First-principles data

gaseous Ru(acac)2(cod), name: bis(acetylacetonato)(1,5-cyclooctadiene)ruthenium by ωB97M-V without VV10//ωB97X-D3(BJ) (remark: not checked against measurements) => rotationally averaged electronic polarisability in the static limit 39.2 Å³
gaseous Y(NH2)(OiPr)2, name: amidodiisopropoxoyttrium by ωB97M-V without VV10//ωB97X-D3(BJ) (remark: not checked against measurements) => rotationally averaged electronic polarisability in the static limit 20.1 Å³
gaseous MnCp(CO)(N2), name: carbonyl(cyclopentadienyl)(dinitrogen)manganese by ωB97M-V without VV10//ωB97X-D3(BJ) (remark: not checked against measurements; a ground state's spin is unsure) => rotationally averaged electronic polarisability in the static limit 17.3 Å³
gaseous MnCp(CO)(NH3), name: ammine(carbonyl)(cyclopentadienyl)manganese by ωB97M-V without VV10//ωB97X-D3(BJ) (remark: not checked against measurements; a ground state's spin is unsure) => rotationally averaged electronic polarisability in the static limit 16.4 Å³
gaseous CoCp(PMe3), name: (cyclopentadienyl)(trimethylphosphine)cobalt by ωB97M-V without VV10//ωB97X-D3(BJ) (remark: not checked against measurements) => rotationally averaged electronic polarisability in the static limit 22.0 Å³